Computed values

Crystal; Space group; System; Functional; Surface energy [J m-2]
BaGa2Se4; #66; (010)-oriented surface; r2SCAN+rVV10; 0.52